Calculated properties

Within hybrid DFT (HSE06), ordered Cs0.5K0.5Te0.5Se0.5 in P3m1, #156 (under uniaxial strain of -1.2% in the [11-20] direction) is found to have a volume of 45.1 Å³/atom.
Al6MnSi2 in P-62m, #189 was studied in HISS, where its volume equals 15.0 Å³/atom.